Simulation summary

r²SCAN+rVV10 on r²SCAN geometries gives cleavage through a sheet of Zr on Ti sites in the (100) plane of TiN [Fm-3m] (2.79 Zr per nm² or 1 per 4 primitive cells of the plane, neutral cell, cut between atomic planes 2.12 Å apart, with Ti and N outermost on both sides) (remark: not checked against measurements) a change in relaxed work of separation per Zr atom (bulk-to-surface segregation energy, negative if embrittling) of -0.54 eV, a change in relaxed work of separation ΔW$_{sep}$/W$_{sep}$,0 relative to the pure crystal of -6.8 % and a relaxed work of separation W$_{sep}$ (both surfaces combined) of 3.34 J/m2.